Simulation summary

compound & system & theory & remark & relative energy (wurtzite film = 0) [meV per formula unit] \\
\hline
layered hexagonal (held flat) ZnO with Ca on 25% of the cation sites & clamped to the wurtzite phase's (0001) plane at -3% biaxial strain, one quasi-random Zn36Ca12O48 cell & r2SCAN+rVV10 & not checked against measurements & 276.2 \\
layered hexagonal (held flat) AlN with Zn on 8.33% of the cation sites and Ti on 8.33% of the cation sites & clamped to the wurtzite phase's (0001) plane at -2% biaxial strain, one quasi-random Al40Zn4Ti4N48 cell & HSE06 on r2SCAN+rVV10 geometries & not checked against measurements & 507.0 \\
Al₀.₆₇Sc₀.₃₃N:Y (16.7 cat%), layered hexagonal structure with the layers fixed flat & clamped to the wurtzite phase's (0001) plane at 0% biaxial strain, one quasi-random Al24Sc16Y8N48 cell & DFT (LDA) & not checked against measurements & 123.9 \\
layered hexagonal GaN alloyed with Ca and Si (16.7% and 16.7% of the cation sublattice, respectively), flat layers imposed & clamped to the wurtzite phase's (0001) plane at 0% biaxial strain, one quasi-random Ga32Ca8Si8N48 cell & DFT-r2SCAN & not checked against measurements & 496.4 \\
layered hexagonal GaN alloyed with Zn and Hf (8.33% and 8.33% of the cation sublattice, respectively), flat layers imposed & clamped to the wurtzite phase's (0001) plane at 0% biaxial strain, one quasi-random Ga40Zn4Hf4N48 cell & HSE06 on r2SCAN+rVV10 geometries & not checked against measurements & 455.0 \\
layered hexagonal (held flat) AlN with Y on 33.3% of the cation sites & clamped to the wurtzite phase's (0001) plane at +1% biaxial strain, one quasi-random Al32Y16N48 cell & r2SCAN+rVV10 & not checked against measurements & 283.6 \\
layered hexagonal AlN alloyed with Ca and Hf (8.33% and 8.33% of the cation sublattice, respectively), flat layers imposed & clamped to the wurtzite phase's (0001) plane at +2% biaxial strain, one quasi-random Al40Ca4Hf4N48 cell & DFT (LDA) & not checked against measurements & 195.9 \\
layered hexagonal (held flat) GaN with Zn on 8.33% of the cation sites and Zr on 8.33% of the cation sites & clamped to the wurtzite phase's (0001) plane at -2% biaxial strain, one quasi-random Ga40Zn4Zr4N48 cell & DFT (LDA) & not checked against measurements & 551.8 \\
layered hexagonal GaN alloyed with Ca and Si (8.33% and 8.33% of the cation sublattice, respectively), flat layers imposed & clamped to the wurtzite phase's (0001) plane at 0% biaxial strain, one quasi-random Ga40Ca4Si4N48 cell & DFT-r2SCAN & not checked against measurements & 540.5 \\
layered hexagonal AlN alloyed with Zn and Ti (16.7% and 16.7% of the cation sublattice, respectively), flat layers imposed & clamped to the wurtzite phase's (0001) plane at +3% biaxial strain, one quasi-random Al32Zn8Ti8N48 cell & r2SCAN+rVV10 & not checked against measurements & 141.9 \\